Calculated properties

formula; space group; theory; incompressibility [GPa]
trigonal YTlGeBr6; P312; PBEsol; 16